Computed values

compound & symmetry & system & theory & remark & result \\
\hline
Ca2MgIn6 & - & (10-10) film, about 11 Å thick (on the ordered crystal's own axes), with Ga for the outermost In & GGA-PBEsol & - & ⟨d$_{NN}$⟩ 2.955 Å; separation of the outermost nuclei along the surface normal 9.094 Å; separation between a replacement atom and the closest atom in the rest of the thin film 2.725 Å \\
rhombohedral CaYPTe & R3m, #160 & - & r2SCAN meta-GGA & - & G$_H$ 40.78 GPa; VRH-averaged elastic modulus E 99.44 GPa; c$_{11}$ 114.5 GPa; c$_{12}$ 29.68 GPa; c$_{13}$ 35.24 GPa; c$_{33}$ 102.5 GPa \\
monoclinic ordered Mg$_{0.5}$Hg$_{0.5}$Se & P2$_1$/m, #11 & neutral Mg-site vacancy, 32-atom cell, from the pure elements & PET-OMAD-S (machine-learned potential) & - & formation energy E$_f$ 3.83 eV \\
cubic Ni$_4$AgIn & F$\bar{4}$3m, #216 & - & r2SCAN+SOC & not the ground state; doubtful & D(E) averaged from about 0.4 eV below to about 0.4 eV above E$_F$ 0.988 states/eV per atom \\
hexagonal Ta$_2$NiAl$_3$ & P6$_3$/mmc, #194 & - & r2SCAN meta-GGA & - & atomic volume 14.6 Å³ per atom \\
Ag2In3Bi & Fmm2 & neutral Bi vacancy, 36-atom cell, from the pure elements & r2SCAN+rVV10 & - & formation energy E$_f$ 0.40 eV \\
orthorhombic ZrSe & Cmcm, #63 & - & SevenNet-0 (machine-learned potential) & - & formation energy per atom -1.20 eV/atom \\
hexagonal Y$_6$FeSb$_2$ & P$\bar{6}$2m, #189 & Si-on-Sb substitution, 1 in 6 & DFT-LDA & - & D(E) averaged from about 0.4 eV below to about 0.4 eV above E$_F$ 1.097 states/eV per atom; total magnetic moment per cell 0.000 μ_B; largest single-site spin moment (m$_{max}$) 0.000 μ_B \\
orthorhombic Ti$_2$VGe$_6$ & C222, #21 & neutral Ge-site vacancy (next to 5 Ge, 4 Ti and 1 V), 36-atom cell, from the pure elements & DFT-LDA & doubtful: it includes the strain energy of another functional's geometry & formation energy E$_f$ 2.20 eV \\
trigonal NbMo$_3$SSe$_7$ & P3m1, #156 & Sb-on-S substitution, 1 in 4 & PET-OMAD-S (machine-learned potential) & doubtful: it includes the strain energy of another functional's geometry & substitutional energy 1.72 eV \\
PdNi & - & (11$\bar{2}$0) thin film, about 8 Å thick, with Pt for the outermost Pd & HSE06 hybrid DFT & - & net spin moment 0.69 μB/atom \\
MnAuO3 & P21/m & - & r2SCAN meta-GGA & not the ground state & net spin moment 0.80 μB/atom \\
stannite Cu$_2$HgSiTe$_4$ & - & - & HSE06 hybrid DFT & - & computed largest spacing between adjacent energy levels near the Fermi level 0.938 eV; computed HOMO-LUMO energy gap ΔE$_{HL}$ 0.938 eV \\
triclinic ordered Cd$_{0.6}$Hg$_{0.4}$S$_{0.2}$Te$_{0.8}$ & P1, #1 & - & HSE06 hybrid DFT & - & computed largest spacing between adjacent energy levels near the Fermi level 0.753 eV; computed HOMO-LUMO energy gap ΔE$_{HL}$ 0.753 eV \\
Ba3ScFe2O9 & P-3m1 & neutral Ba vacancy (site 2 of 2), 30-atom cell, from the pure elements & rMS-RPBEl & doubtful: it includes the strain energy of another functional's geometry & formation energy E$_f$ 7.45 eV \\
tetragonal Pd$_7$ZnSb$_2$As$_2$ & I4/mmm, #139 & - & SevenNet-0 (machine-learned potential) & - & lowest Γ-point phonon frequency excluding acoustic modes (imaginary reported as negative) -25.88 cm⁻¹ \\